compound & space group & functional & V/N [Å³/atom] \\
\hline
TiZnBi & I4/mmm & PET-OMat-S (machine-learned potential) & 21.1 \\
Li7Sb & P-6m2 & MACE-MPA-0 (machine-learned potential) & 18.6 \\
Pt10PbGe & P-1 & MACE-MPA-0 (machine-learned potential) & 16.4 \\
Mo2SnPbO8 & P21 & r2SCAN & 16.5 \\